DFT results

Formula & Space group & System & Theory & Remark & Result \\
\hline
CaAgO$_2$ & Cmme & -1.2% uniaxial deformation along [001] & MACE-MPA-0 (machine-learned potential) & - & energy relative to the unstrained cell 0.629 meV/atom; uniaxial stress, positive in tension -1.220 GPa \\
SrFe$_2$P$_4$O$_{14}$ & P$\bar{1}$ & -1.5% equibiaxial strain in (001) & DFT-PBEsol & not the ground state & net moment 0.48 μB per atom \\
Zn$_2$SnHfO$_6$ & R3 & - & MACE-MPA-0 (machine-learned potential) & without LO-TO splitting & top optical phonon 703 cm⁻¹ \\
layered LiCoO2 & R-3m & - & RPBE & - & calculated smallest direct gap 0.924 eV \\